Simulation summary

the reaction CH2CC* + O* → CHCC* + OH* on Mo(111) | RPBE//rev-vdW-DF2 (remark: not checked against measurements) | reaction energy (each species adsorbed separately): 0.46 eV
breakup of the adsorbed cobalt complex Co(cyclo[CCHCHCHCH])(CO)₂ into surface-bound Co(CO)₂ and cyclo[CCHCHCHCH] fragments on CoAl(110) terminated by aluminum and cobalt | r²SCAN+rVV10//rev-vdW-DF2 (remark: this method puts whole depositions too far uphill; the energy of spin polarization is rev-vdW-DF2's; the slab's lower magnetic state isn't used) | reaction energy (each species adsorbed separately): 0.92 eV